[r2SCAN+rVV10] Au monomer at an A step (square microfacet) on Os(0001) (remark: this method missed its lab check on barriers): energy barrier for adatom hops across the upper terrace = 0.146 eV, Ea for hopping along the step foot = 0.517 eV, step-edge crossing barrier for a downward hop, referenced to the adatom at the upper edge = 0.121 eV, ES barrier for descent by hopping, E_saddle(step) − E_saddle(terrace) = -0.213 eV
[r2SCAN+rVV10] single Pd adatom at a close-packed step of Ta(110) (remark: this method missed its lab check on barriers; the program warned about an electronic state; the slab's magnetism may be an artefact): energy barrier for adatom hops across the upper terrace = 0.548 eV, step-edge crossing barrier for a downward hop, referenced to the adatom at the upper edge = 1.180 eV, ES barrier for descent by hopping, E_saddle(step) − E_saddle(terrace) = 0.771 eV, Eex for descent of the step (from the upper edge) = 1.120 eV, Ehrlich–Schwöbel barrier via atomic exchange (saddle-point energy at the step minus that on the terrace) = 0.710 eV
[r2SCAN+rVV10] Fe/Ag(111) (single adatom, B step, triangular microfacet) (remark: this method missed its lab check on barriers): energy barrier for adatom hops across the upper terrace = 0.064 eV, Ea for hopping along the step foot = 0.401 eV, step-edge crossing barrier for a downward hop, referenced to the adatom at the upper edge = 0.506 eV, ES barrier for descent by hopping, E_saddle(step) − E_saddle(terrace) = 0.464 eV, Eex for descent of the step (from the upper edge) = 0.099 eV, Ehrlich–Schwöbel barrier via atomic exchange (saddle-point energy at the step minus that on the terrace) = 0.057 eV
[PBEsol] Cu/Pd(111) (single adatom, B step, triangular microfacet) (remark: the same calculation in r2SCAN+rVV10 missed its lab check on barriers; the program warned about an electronic state): energy barrier for adatom hops across the upper terrace = 0.116 eV, Ea for hopping along the step foot = 0.368 eV, step-edge crossing barrier for a downward hop, referenced to the adatom at the upper edge = 0.624 eV, ES barrier for descent by hopping, E_saddle(step) − E_saddle(terrace) = 0.550 eV, Eex for descent of the step (from the upper edge) = 0.351 eV, Ehrlich–Schwöbel barrier via atomic exchange (saddle-point energy at the step minus that on the terrace) = 0.277 eV